According to SevenNet-l3i5 (machine-learned potential), trigonal YGaGe (yttrium gallium germanide) in P3m1 has a ΔH$_f$ of -0.63 eV per atom. According to HSE06, monoclinic Al$_2$Si$_2$O$_7$(010) surface in P2$_1$/c (9.3 Å thick) has an average distance from each atom to its closest neighbor of 1.659 angstrom, a separation of the film's two opposite outermost atomic planes of 8.462 angstrom and a shortest interatomic distance of 1.568 angstrom. According to HSE06, the neutral Rh$_\text{Ni}$ defect (site 2 of 2) in hexagonal intermetallic FeRhNi$_6$ in P-6m2 (simulation box of 24 atoms) has a largest single-site spin moment (m$_{max}$) of 3.473 Bohr magnetons. At the r2SCAN level, the neutral V$_\text{B}$ defect (site 1 of 3) in orthorhombic NbW$_2$MoB$_4$ (niobium tungsten molybdenum boride) in Amm2 (simulation box of 24 atoms) (remark: doubtful: the average over energy may be far from the value at the Fermi level itself, and can even change the other way) shows a DOS near E$_F$ (about ±0.4 eV) of 0.373 states/eV per atom. At the HSEsol level, monoclinic strontium stannate in P2$_1$/m shows a computed largest gap near E$_F$ of 3.933 eV and a computed energy of the lowest unoccupied state relative to the highest occupied state of 3.933 eV. In the lab, SrSnO3 (perovskite, Pnma) shows an optical gap of 4.06 eV. According to PBEsol, rhombohedral intermetallic RuCo$_5$Ni in R3m has a total magnetic moment per atom of 1.17 μ_B/atom. At the MS0 level, stannite-type Cu$_2$CdSiTe$_4$ shows a computed largest gap near E$_F$ of 0.697 eV and a computed energy of the lowest unoccupied state relative to the highest occupied state of 0.697 eV. According to r2SCAN, a (100)-oriented surface of tetragonal RbNa$_2$NiO$_2$ (rubidium sodium nickel oxide) in I4/mmm (6.9 Å thick) has an ionization potential of 2.05 eV.